- tetragonal AgAuGa₂S₄ (I4̄, #82): HSE calculated least direct gap 1.59 eV, calculated band gap with spin-orbit coupling 1.53 eV, calculated least direct gap with spin-orbit coupling 1.53 eV
- tetragonal NaLiPo (P4/nmm, #129): r²SCAN+rVV10 shifted to the HSE06 gap refractive index at long wavelengths 2.43, electronic permittivity 5.89, refractive index at 589 nm 2.75, birefringence at long wavelengths 0.011, birefringence at 589 nm 0.058, onset of direct absorption at 1 per μm 2.01 eV